DFT results

compound & symmetry & functional & result \\
\hline
Ca$_2$RhAu$_3$Ge$_4$ & P-4m2, tetragonal & DFT-r2SCAN & Ge 4p electron count per atom (filled states) 3.1; centroid of the occupied Ge 4p PDOS (E$_F$ = 0) -3.60 eV \\
CaNi2As2 & P4/nmm & DFT-r2SCAN & Ni 3d electron count per atom (filled states) 8.9; centroid of the occupied Ni 3d PDOS (E$_F$ = 0) -2.04 eV; As 4s electron count per atom (filled states) 1.7; centroid of the occupied As 4s PDOS (E$_F$ = 0) -11.69 eV; As 4p electron count per atom (filled states) 4.0; centroid of the occupied As 4p PDOS (E$_F$ = 0) -4.08 eV \\